crystal  space group  case  method  work function [eV]
NiIr3  No. 123  (110) face, 7.6 Å thick film  HISS  5.6
RhZrAs  No. 62  (010) face, 7.8 Å thick film  r2SCAN+D3(BJ)+SOC  4.2
CaMgY2  -  (110) film, about 8 Å thick (on the ordered crystal's own axes), with Na for the outermost Ca  r²SCAN  3.2
Mo4Ta5Hf  No. 123  (101) face, 12.6 Å thick film  r2SCAN+SOC  3.7